Ni2HfSi2 [I4/mmm], Nb(Hf) center, substitution level 1/5
functional: r2SCAN+rVV10
electronic density of states near the Fermi level (within about 0.4 eV): 0.502 states/eV per atom